Computed values

r2SCAN+rVV10 gives polar orthorhombic (Pca21) ZrO2 with Ba on 3.12% of the cation sites and compensating vacancies on 1.56% of the O sites (clamped to the polar phase's (001) plane at +1% biaxial strain, in its own lowest orientation, one quasi-random Zr31BaO63 cell) a mean net Bader charge of Ba of 1.53 e, a mean net Bader charge of Zr of 2.68 e and a mean net Bader charge of O of -1.34 e.
r2SCAN+rVV10 gives ZrO₂:Ba (Pca2₁, 6.25% cation-site substitution, 3.12% of O sites vacant for charge balance) ((111)-oriented film at -2% biaxial strain, single Zr₃₀Ba₂O₆₂ special quasirandom structure) a mean net Bader charge of Ba of 1.53 e, a mean net Bader charge of Zr of 2.67 e and a mean net Bader charge of O of -1.34 e.